Calculated properties

Within HSE06, an Y substitutional on Sr (site 2 of 4) in triclinic ordered Sr$_{0.7}$Ca$_{0.3}$ (P$\bar{1}$, No. 2) (1 out of 21) is found to have an average DOS within approximately ±0.4 eV of the Fermi level of 0.999 states/eV per atom.
Within SevenNet-l3i5 (machine-learned potential), tetragonal W$_4$Nb$_5$ (I4/mmm, No. 139) is found to have an incompressibility of 209 GPa.
A thin film exposing the (001) face of Zn$_4$Cu$_2$Y$_3$ (~8 Å thick, indexed on the ordered crystal's axes, outermost Y replaced by La) was studied in HSE06, where its theoretical E$_{gap}$ equals 0.00 eV.
NaAcPo2 (R-3m) was studied in HSE06, where its cell parameter a equals 4.851 Å, its lattice parameter c equals 23.12 Å, its calculated density equals 7.061 g/cm3, its mean NN distance equals 3.395 Å and its separation of the closest pair of atoms equals 3.391 Å.
Within PBEsol, tetragonal Bi$_2$Ca$_4$O (I4/mmm, No. 139) is found to have a m$_e$* of 0.20 m_e.
The (001) surface of Hf5TaRu6 (Immm) (6.8 Å film) was studied in HSE06, where its theoretical E$_{gap}$ equals 0.00 eV.
hexagonal AlTaZrC (P6$_3$mc, No. 186) was studied in LDA (remark: doubtful: it includes the strain energy of another functional's geometry), where its enthalpy of formation equals -0.67 eV atom⁻¹.
Within r²SCAN+rVV10, tetragonal AuCs$_5$O$_2$Se (P4/mmm, No. 123) is found to have a theoretical largest spacing between adjacent energy levels near the Fermi level of 1.224 eV and a theoretical highest occupied to lowest unoccupied eigenvalue gap of 1.224 eV.
Within SOGGA, orthorhombic Bi$_2$CaO$_4$ (Fdd2, No. 43) (remark: doubtful: it includes the strain energy of another functional's geometry) is found to have an enthalpy of formation of -1.68 eV atom⁻¹.
Within GAM, monoclinic Zn$_2$Au$_5$ (C2/c, No. 15) (remark: doubtful: it includes the strain energy of another functional's geometry) is found to have an enthalpy of formation of -0.05 eV atom⁻¹.
monoclinic ordered FeTe$_{0.5}$Se$_{0.5}$S (Pm, No. 6) was studied in mBEEF, where its mean atomic volume equals 16.2 Å3/atom.
A neutral In vacancy defect (site 2 of 3) in trigonal ordered In$_{0.75}$Ga$_{0.25}$As (P3m1, No. 156) (32-site supercell) was studied in r2SCAN, where its mean outward relaxation of the nearest neighbours around the defect equals -0.244 Å and its largest atomic shift in the host crystal equals 0.269 Å.
The (111) face of cubic Mg$_2$Si (Fm$\bar{3}$m, No. 225) (slab thickness = 3.7 Å) was studied in HSE06@PBE, where its IP equals 3.88 eV.
LaPdAuSn2 (P4/nmm) was studied in HSE06, where its average DOS within approximately ±0.4 eV of the Fermi level equals 0.343 states/eV per atom.
monoclinic SnZrCa$_2$PN$_3$ (Pm, No. 6) was studied in r2SCAN, where its theoretical E$_{gap}$ equals 0.00 eV.
Within r²SCAN+D4, a neutral In vacancy defect (site 3 of 3) in monoclinic ordered In$_{0.375}$Ga$_{0.125}$Al$_{0.5}$Sb (Pm, No. 6) (vs. pure elements, 32 atoms/cell) is found to have a defect formation energy of 2.64 eV.
Within LDA, Hg substituting for Zn in CdZnSeTe (I212121) (1 in 8) (remark: doubtful: it includes the strain energy of another functional's geometry) is found to have an energy of substitution of 0.74 eV.
A Li substitutional on Au in rhombohedral ZnCu$_2$AuY$_4$ (R$\bar{3}$m, No. 166) (1 out of 4) was studied in r²SCAN+SOC (remark: doubtful: it includes the strain energy of another functional's geometry), where its energy of substitution equals 2.11 eV.
Within PBEsol, orthorhombic InPt$_3$Rh (Cmcm, No. 63) is found to have a mean atomic volume of 15.5 Å3/atom.
Within HSE06, a Mg substitutional on Ag (13-fold site) in tetragonal InCuAg$_4$ (P4/mmm, No. 123) (1 out of 16) (remark: doubtful) is found to have an average DOS within approximately ±0.4 eV of the Fermi level of 0.266 states/eV per atom.
Within MACE-MPA-0 (machine-learned potential), an Au substitutional on Ag in tetragonal Ag$_2$Pd$_9$Fe (P4/mmm, No. 123) (1 out of 4) is found to have an energy of substitution of -0.18 eV.
Within HSE06, the (010) face of orthorhombic Ir$_2$NbYSb$_2$ (Pmn2$_1$, No. 31) (slab thickness = 9.0 Å) (remark: doubtful: it includes the strain energy of another functional's geometry) is found to have a surface energy per unit area of 1.45 J m⁻².
The (110) face of tetragonal Cu$_4$Pd$_5$W (P4/mmm, No. 123) (slab thickness = 7.9 Å) was studied in r2SCAN, where its electron work function equals 4.84 eV.
orthorhombic AlWO$_4$ (Pmmm, No. 47) was studied in HSE06, where its average DOS within approximately ±0.4 eV of the Fermi level equals 0.121 states/eV per atom.